- near-interfacial O atom occupying one C site in a stack of SiO2 on the polar planes of 4H-SiC, 3.6 Å into the 4H-SiC from interface 2, the C face, (000-1), of 4H-SiC against SiO2, at a site bonded to 4 Si: r2SCAN (remark: one site in one model; a metastable level in HSE06; the same calculation in HSE06 missed its lab check) transition level above valence band of 4H-SiC (+2/+1) 1.08 eV, transition level above valence band of 4H-SiC (+1/0) 0.87 eV
- GeO2/Ge(001), mean line of the regular Ge atoms inside the amorphous GeO2 in a stack: PBEsol ΔSCF on HSE06 geometries (remark: one small model of the interface; includes this model's interface dipole) difference of the Ge 2p binding energy from that of gaseous GeH4 (the solid's counted from the valence band maximum of Ge, and the gas's from the vacuum level) -5.09 eV
- ZrSiO4 in I41/amd, vacancy–H defect pair (V(Zr)–H(i)), charge -3, C1 symmetry, local vibrational mode: the only one, mainly a stretch of O-H: RPBE at r2SCAN's lattice harmonic wavenumber 3472 cm-1
- α-AlF3(01-12) at its sixfold site, ligand transfer F* + AlCl(CH3)2 → CH3* + AlFCl(CH3), which hands CH3 to a top Al atom (originally bonded to 6 F; already with 1 CH3 in place of as many F), 1.92 nm² cell: r2SCAN+rVV10 Bader charge of the reacting F atom at the transition state -0.91 e, Bader charge of the reacting C atom at the transition state -0.70 e
- wurtzite AlN, Li–S defect pair (LiAl–SN), charge +1, spin 1, about Cs symmetry, nucleus: Al with 4 N at 1.86 to 1.93 Å, 1.93 Å from the atom with the most spin, mean of 2 alike: DD-PBE0 on HSE06 geometries (remark: the isotropic part lacks core polarization) isotropic ²⁷Al hyperfine coupling a -11.2 MHz, axial ²⁷Al hyperfine coupling b (A∥ = a + 2b) 1.17 MHz
- wurtzite GaN, Ta interstitial defect (Ta(i)), net spin 1 μB at charge +4 and 0 μB at charge +3, in a metastable form at charge +4: HISS + one-dimensional multiphonon theory with HSE06 coupling (remark: the same atoms are lower as another defect; an unsure charge correction; other routes probably dominate; the repulsion is overstated; such values missed their lab check badly, and real capture can be far faster) direct multiphonon capture cross-section at 300 K (hole capture at charge +3) 2.2e-23 cm²
- germanium (100)-(2×1) with a single chlorine on each dimer atom, etch step Br(g) → Br (on the site's own Ge), with none of the surface's bonds parted (the first reaction of Br• near the Ge-Ge dimer bond of (*Ge)2(*GeCl)GeCl), 1.28 nm² cell: r2SCAN+rVV10 (remark: its electronic state is in doubt; the etchant has already bound at the start; the saddle may be that of another motion) Ge-Br distance at the transition state (a bond that the reaction forms) 2.73 Å, lower bound on the transition state's imaginary frequency 80 cm-1
- bare α-Al2O3(1-102), surface Al atom (bonded to 5 O, and to N of the adsorbate; 0.2 Å below the adsorbate-free surface's top heavy atom) beside intact adsorbed pyridine, coverage 0.82 per nm²: r2SCAN on r2SCAN+rVV10 geometries Bader charge of Al (ground state) 2.50 e, Bader charge of Al (with the core hole, counting its charge) 2.94 e
- bare Ru(0001), band of the rock of CH3 bonded to three Ru (the lower in wavenumber of 2 such; one mode per cell) at the reacting site after the step InMe3 → InMe2* + Me*, 1.0 nm² cell: rev-vdW-DF2 (remark: such values missed their lab check in r2SCAN+rVV10; the product may have lower forms) harmonic wavenumber 420 cm-1
- amorphous ternary oxide containing gallium and zinc in a mole ratio of 1 to 2, O atom (bonded to 4 Zn; 3.19 Å from the defect) at an O vacancy (charge 0; the missing O was bonded to 1 Ga and 2 Zn; nearest metals Zn at 1.3 Å, Ga at 1.6 Å, Zn at 2.2 Å, Zn at 3.4 Å and Ga at 3.4 Å): r2SCAN (remark: such values missed their lab check; a learned potential made the glass) quadrupole coupling C_Q of ¹⁷O 2.01 MHz, field-gradient asymmetry η 0.76
- h-BN, B-on-N antisite (BN), at the measured lattice, charge +1, spin 1/2, about C1 symmetry, nucleus: B with 3 N at 1.44 to 1.46 Å, 3.83 Å from the atom with the most spin: r2SCAN on HSE06 geometries (remark: the state is in doubt; in a test radical the isotropic part was over 25% off the all-electron value) isotropic ¹¹B hyperfine coupling a 12.0 MHz, axial ¹¹B hyperfine coupling b (A∥ = a + 2b) 2.06 MHz
- alpha-CaF2, La–vacancy defect pair (LaCa–VCa), charge -1, atom: Ca with 8 F at 2.25 to 2.41 Å, 3.8 Å from the defect: r2SCAN ΔSCF (remark: such values missed their lab check, which had only other elements) core-level Ca 2p binding-energy shift (relative to the perfect crystal) -0.68 eV, initial-state part of the Ca 2p shift (relative to the perfect crystal) -0.67 eV, final-state (screening) part of the Ca 2p shift (relative to the perfect crystal) -0.01 eV